Q: What does r2SCAN give for a Ge-for-Mo substitution in β-MoSi2 (1 in 9) (remark: doubtful: the result may have an error that comes from the set-up or the analysis)?
A: The mean distance from the doped site to its 10 nearest neighbours is 2.672 Å.

Q: What does HSE06 give for Ga2GeSe in I-42d?
A: The volume is 24 Å³/atom.

Q: What does PBEsol give for triclinic La6Ge2AsTe3 in P-1, #2?
A: The density of states within about 0.4 eV of the Fermi level is 0.303 states/eV per atom.

Q: What does PBEsol give for a neutral Ni-site vacancy (site 3 of 3) in orthorhombic CoNi3Cu2Al6 in Amm2, #38 (24-atom cell)?
A: The mean outward shift of the defect site's first shell of neighbours is -0.072 Å and the largest shift of a host atom is 0.074 Å.

Task: estimate the r2SCAN+rVV10 result for an ultrathin sheet of triclinic CoSb2O3Br2 in P-1, #2 (1 layer) (remark: not the ground state).
Answer: cleavage energy 0.3 J/m2

Task: estimate the r2SCAN+D3(BJ) result for rhombohedral PdZnF6(11-20) surface in R-3, #148 (7.5 Å film).
Answer: electron affinity 8.2 eV

Q: What does LDA give for a neutral P-on-S antisite (site 3 of 3) in a sheet of AgP2VS6 (20-atom cell) (remark: not the ground state; doubtful)?
A: The work function is 5.7 eV.

Q: What does vdW-DF-C09 give for orthorhombic Ca2HfO4(100) surface in Pbam, #55 (8.5 Å film)?
A: The surface energy is 1.8 J/m2.

Q: What does HSE06 give for hexagonal ScAuIn(10-10) surface in P6_3/mmc, #194 (4.1 Å film) (remark: doubtful: it includes the strain energy of another functional's geometry)?
A: The surface energy is 1.3 J/m2.

Q: What does OFR2 give for a neutral Ge-on-Fe antisite (site 2 of 2) in hexagonal Fe6AlGe in P-6m2, #187 (24-atom cell, from the pure elements) (remark: doubtful: it includes the strain energy of another functional's geometry)?
A: The formation energy is 0.7 eV.

Task: estimate the r2SCAN result for a Zr-for-Hf substitution in tetragonal HfCrPt6 in P4/mmm, #123 (1 in 4).
Answer: density of states within about 0.4 eV of the Fermi level 0.816 states/eV per atom, spin polarisation near the Fermi level 43.40 %, net spin moment of the cell 12.82 μB and largest spin moment on one atom 3.386 μB

Task: estimate the r2SCAN+rVV10 result for Hf2Fe2Cu in C2/c.
Answer: formation energy 0.1 eV/atom